Relaxed structures from a DFT study of O2 adsorbed on Ru(0001) precovered with 5.9 C2H5 per nm²

They can include metastable forms and reference structures, such as a clean host or a free molecule. Learned potentials proposed many of the starting structures, and made any amorphous part.

A slab (C12H30O2Ru64), relaxed in rev-vdW-DF2 with the first 32 atoms held:
108
Lattice="10.8425 0 0 -5.4212 9.3898 0 0 0 25" pbc="T T F"
Ru 0 1.565 6
Ru 2.711 1.565 6
Ru 5.421 1.565 6
Ru 8.132 1.565 6
Ru -1.355 3.912 6
Ru 1.355 3.912 6
Ru 4.066 3.912 6
Ru 6.777 3.912 6
Ru -2.711 6.26 6
Ru 0 6.26 6
Ru 2.711 6.26 6
Ru 5.421 6.26 6
Ru -4.066 8.607 6
Ru -1.355 8.607 6
Ru 1.355 8.607 6
Ru 4.066 8.607 6
Ru 1.355 0.783 8.138
Ru 4.066 0.783 8.138
Ru 6.777 0.783 8.138
Ru 9.487 0.783 8.138
Ru 0 3.13 8.138
Ru 2.711 3.13 8.138
Ru 5.421 3.13 8.138
Ru 8.132 3.13 8.138
Ru -1.355 5.477 8.138
Ru 1.355 5.477 8.138
Ru 4.066 5.477 8.138
Ru 6.777 5.477 8.138
Ru -2.711 7.825 8.138
Ru 0 7.825 8.138
Ru 2.711 7.825 8.138
Ru 5.421 7.825 8.138
Ru 4.063 3.929 10.25
Ru 5.43 1.547 10.279
Ru -0.017 1.56 10.254
Ru 2.722 1.565 10.261
Ru 8.136 1.551 10.267
Ru -1.352 3.914 10.266
Ru 1.381 3.925 10.26
Ru 6.769 3.915 10.251
Ru 2.725 6.241 10.269
Ru -2.71 6.268 10.268
Ru 0.012 6.252 10.261
Ru 5.414 6.253 10.282
Ru -4.065 8.595 10.274
Ru -1.362 8.598 10.277
Ru 1.366 8.613 10.253
Ru 4.064 8.62 10.274
Ru 1.357 0.796 12.308
Ru 4.052 0.767 12.313
Ru 0.03 3.118 12.309
Ru 5.385 3.091 12.324
Ru 8.141 3.169 12.304
Ru -1.358 5.477 12.34
Ru 6.786 5.472 12.343
Ru 0.007 7.845 12.316
Ru 2.707 7.829 12.301
Ru 5.414 7.811 12.316
Ru 9.458 0.75 12.376
Ru 6.741 0.881 12.384
Ru 2.654 3.084 12.361
Ru 1.284 5.505 12.369
Ru 4.052 5.479 12.394
Ru -2.728 7.856 12.388
O 8.111 4.669 13.84
C 1.5 2.377 14.053
H 1.239 1.247 14.156
C 6.327 2.006 14.22
H 0.453 2.848 14.207
H 5.614 2.93 14.19
H 0.098 7.912 14.345
C 0.47 5.696 14.382
C 9.243 0.269 14.476
C 3.994 5.842 14.533
C -2.625 7.91 14.547
H 7.248 2.494 14.579
H -0.545 5.301 14.593
H 2.801 9.235 14.569
H 4.095 6.934 14.671
H 4.508 8.826 14.694
H 2.96 5.613 14.818
H -2.151 6.944 14.785
H -1.919 8.701 14.841
H 1.139 5.002 14.915
C 0.593 7.096 14.955
H 6.148 7.379 14.997
H 4.804 0.7 15.129
H 1.641 7.402 15.09
O -2.612 4.61 15.195
H 6.017 5.212 15.21
H 9.069 2.347 15.278
C 5.766 1.175 15.374
H 3.139 2.017 15.43
C 2.24 2.644 15.374
C -3.898 8.04 15.367
H -4.289 9.067 15.379
C 9.448 1.349 15.543
H 2.559 3.689 15.46
H 4.724 4.055 15.55
C 4.955 5.127 15.479
H 6.466 0.373 15.65
H -0.328 1.462 15.783
H 0.066 7.2 15.923
H 1.605 2.41 16.246
H 5.621 1.804 16.272
H -3.713 7.744 16.418
H 8.949 1.054 16.485
H 4.853 5.542 16.501
